At the MACE-MPA-0 (machine-learned potential) level, YTaSi2 [Pmc21] shows a formation energy per atom of -0.53 eV per atom.
At the rVV10 level, LaPd2Ga2 [P4/nmm] (remark: doubtful: it includes the strain energy of another functional's geometry) shows a formation energy per atom of -0.78 eV per atom.